{"formula": "gas-phase ion-pair dissociation e⁻ + TeI3 → TeI2⁺ + I⁻ + e⁻", "xc": "ωB97M-V//ωB97X-D3(BJ)", "remark": "not checked against measurements", "0 K thermochemical threshold energy [eV]": 5.74}
{"formula": "gas-phase dissociative ionization e⁻ + ZnH(OEt) → Zn(OEt)⁺ + H + 2 e⁻", "xc": "PBE0-D3(BJ)//ωB97X-D3(BJ)", "remark": "not checked against measurements", "0 K thermochemical threshold energy [eV]": 11.46}
{"formula": "gas-phase ion-pair dissociation e⁻ + MoH(CO)2 → Mo(CO)2⁺ + H⁻ + e⁻", "xc": "r2SCAN-D4//ωB97X-D3(BJ)", "remark": "not checked against measurements", "0 K thermochemical threshold energy [eV]": 9.43}
{"formula": "the gas-phase dissociative electron attachment e⁻ + SnH3Ph → SnH2Ph + H⁻", "xc": "ωB97M-V//ωB97X-D3(BJ)", "remark": "not checked against measurements", "0 K thermochemical threshold energy [eV]": 2.42}
{"formula": "gas-phase dissociative ionization e⁻ + TiCl3(acac) → TiCl3 + acac⁺ (rearranged) + 2 e⁻", "case": "acac: acetylacetonato", "xc": "B2GP-PLYP-D3(BJ)//ωB97X-D3(BJ)", "remark": "not checked against measurements", "0 K thermochemical threshold energy [eV]": 12.43}
{"formula": "the gas-phase dissociative ionization e⁻ + WF5(NHtBu) → WF5 + NHtBu⁺ (rearranged) + 2 e⁻", "xc": "r2SCAN-D4//ωB97X-D3(BJ)", "remark": "not checked against measurements", "0 K thermochemical threshold energy [eV]": 8.46}
{"formula": "electron-induced heterolysis Ni(PF3)3 → Ni(PF3)2⁺ + PF3⁻ in the gas phase", "xc": "B2GP-PLYP-D3(BJ)//ωB97X-D3(BJ)", "remark": "not checked against measurements; the double hybrid and the other functionals disagree", "0 K thermochemical threshold energy [eV]": 10.79}
{"formula": "Co⁺ + SiH3⁻ ion-pair channel in electron collisions with gas-phase Co(SiH3)", "xc": "PBE0-D3(BJ)//ωB97X-D3(BJ)", "remark": "not checked against measurements", "0 K thermochemical threshold energy [eV]": 8.70}
{"formula": "the gas-phase dissociative electron attachment e⁻ + Al(MeCp)Me2 → Al(MeCp)Me⁻ (rearranged) + CH3", "xc": "ωB97M-V//ωB97X-D3(BJ)", "remark": "not checked against measurements", "0 K thermochemical threshold energy [eV]": 2.31}
{"formula": "gas-phase dissociative ionization e⁻ + AlMe(Me-amd) → AlMe⁺ + Me-amd + 2 e⁻", "case": "Me-amd: N,N'-dimethylacetamidinato", "xc": "CCSD(T)//ωB97X-D3(BJ)", "remark": "not checked against measurements", "0 K thermochemical threshold energy [eV]": 11.23}
{"formula": "gas-phase ion-pair dissociation e⁻ + HfFCl2 → HfFCl⁺ + Cl⁻ + e⁻", "xc": "ωB97M-V//ωB97X-D3(BJ)", "remark": "not checked against measurements", "0 K thermochemical threshold energy [eV]": 9.16}
{"formula": "gas-phase dissociative electron attachment e⁻ + Si(GeH3)(OMe)3 → Si(OMe)3⁻ + GeH3", "xc": "PBE0-D3(BJ)//ωB97X-D3(BJ)", "remark": "not checked against measurements", "0 K thermochemical threshold energy [eV]": 1.91}
{"formula": "the gas-phase dissociative ionization e⁻ + TaHF4 → TaF4 + H⁺ + 2 e⁻", "xc": "B2GP-PLYP-D3(BJ)//ωB97X-D3(BJ)", "remark": "not checked against measurements", "0 K thermochemical threshold energy [eV]": 16.44}
{"formula": "gas-phase ion-pair dissociation e⁻ + AsH(OH) → As(OH)⁺ + H⁻ + e⁻", "xc": "PBE0-D3(BJ)//ωB97X-D3(BJ)", "remark": "not checked against measurements", "0 K thermochemical threshold energy [eV]": 10.64}
{"formula": "the gas-phase ion-pair formation e⁻ + CH2FCHF2 → CH2FCF2⁺ + H⁻ + e⁻", "case": "parent molecule: 1,1,2-trifluoroethane", "xc": "ωB97M-V//ωB97X-D3(BJ)", "remark": "not checked against measurements", "0 K thermochemical threshold energy [eV]": 11.72}
{"formula": "gas-phase dipolar dissociation e⁻ + TaF5(CO) → TaF5⁻ + CO⁺ + e⁻", "xc": "PBE0-D3(BJ)//ωB97X-D3(BJ)", "remark": "not checked against measurements", "0 K thermochemical threshold energy [eV]": 13.26}
{"formula": "gas-phase ion-pair formation e⁻ + SiCl2(NCMe) → SiCl2⁻ + MeCN⁺ + e⁻", "case": "NCMe: acetonitrile", "xc": "ωB97M-V//ωB97X-D3(BJ)", "remark": "not checked against measurements", "0 K thermochemical threshold energy [eV]": 11.19}
{"formula": "gas-phase dissociative electron attachment e⁻ + Al(MeCp) → Al + MeCp⁻", "xc": "B2GP-PLYP-D3(BJ)//ωB97X-D3(BJ)", "remark": "not checked against measurements", "0 K thermochemical threshold energy [eV]": 2.27}
{"formula": "gas-phase dissociative ionization e⁻ + HfMeCl3 → HfMeCl2 + Cl⁺ + 2 e⁻", "xc": "B2GP-PLYP-D3(BJ)//ωB97X-D3(BJ)", "remark": "not checked against measurements", "0 K thermochemical threshold energy [eV]": 18.34}
{"formula": "gas-phase electron-impact dissociative ionization SiHBr + e⁻ → Br⁺ + SiH + 2e⁻", "xc": "CCSD(T)//ωB97X-D3(BJ)", "remark": "not checked against measurements", "0 K thermochemical threshold energy [eV]": 15.37}
{"formula": "gas-phase dissociative electron attachment e⁻ + Se(iPr) → Se⁻ + iPr", "xc": "r2SCAN-D4//ωB97X-D3(BJ)", "remark": "not checked against measurements", "0 K thermochemical threshold energy [eV]": 0.38}
{"formula": "gas-phase dissociative ionization e⁻ + C2HF3 → CHF=CF⁺ + F + 2 e⁻", "case": "parent molecule: trifluoroethylene", "xc": "PBE0-D3(BJ)//ωB97X-D3(BJ)", "remark": "a ground state's spin is unsure", "0 K thermochemical threshold energy [eV]": 15.21}
{"formula": "NCO⁻ formation from Al(NCO)2 by gas-phase DEA with loss of neutral Al(NCO)", "xc": "CCSD(T)//ωB97X-D3(BJ)", "remark": "not checked against measurements", "0 K thermochemical threshold energy [eV]": -0.38}
{"formula": "gas-phase dissociative electron attachment e⁻ + AsH(OMe) → AsH⁻ + OCH3", "xc": "r2SCAN-D4//ωB97X-D3(BJ)", "remark": "not checked against measurements", "0 K thermochemical threshold energy [eV]": 1.60}
{"formula": "the gas-phase dissociative electron attachment e⁻ + CClBrI → CClBr + I⁻", "xc": "r2SCAN-D4//ωB97X-D3(BJ)", "remark": "not checked against measurements", "0 K thermochemical threshold energy [eV]": -1.17}
{"formula": "gas-phase ion-pair formation e⁻ + BH(OMe) → B(OMe)⁺ + H⁻ + e⁻", "xc": "r2SCAN-D4//ωB97X-D3(BJ)", "remark": "not checked against measurements", "0 K thermochemical threshold energy [eV]": 10.63}
{"formula": "the gas-phase dissociative ionization e⁻ + InCl3(OH2) → InCl3⁺ + H2O + 2 e⁻", "xc": "CCSD(T)//ωB97X-D3(BJ)", "remark": "not checked against measurements", "0 K thermochemical threshold energy [eV]": 11.91}
{"formula": "CHF + O⁻ channel of DEA to gaseous HCOF", "xc": "B2GP-PLYP-D3(BJ)//ωB97X-D3(BJ)", "remark": "not checked against measurements", "0 K thermochemical threshold energy [eV]": 6.63}
{"formula": "gas-phase dissociative electron attachment e⁻ + Sn(OtBu)4 → Sn(OtBu)3 + OtBu⁻", "xc": "B2GP-PLYP-D3(BJ)//ωB97X-D3(BJ)", "remark": "not checked against measurements", "0 K thermochemical threshold energy [eV]": 1.61}
{"formula": "gas-phase dissociative ionization e⁻ + V(OMe)2 → V(OMe) + OCH3⁺ (rearranged) + 2 e⁻", "xc": "CCSD(T)//ωB97X-D3(BJ)", "remark": "not checked against measurements", "0 K thermochemical threshold energy [eV]": 12.24}
{"formula": "gas-phase dissociative ionization e⁻ + C6H5F → Ph + F⁺ + 2 e⁻", "case": "parent molecule: fluorobenzene", "xc": "B2GP-PLYP-D3(BJ)//ωB97X-D3(BJ)", "remark": "this method's mean absolute error is over its lab check's limit", "0 K thermochemical threshold energy [eV]": 22.78}
{"formula": "the gas-phase dissociative electron attachment e⁻ + CuCl(PMe3) → CuCl⁻ + PMe3", "xc": "r2SCAN-D4//ωB97X-D3(BJ)", "remark": "not checked against measurements", "0 K thermochemical threshold energy [eV]": 1.05}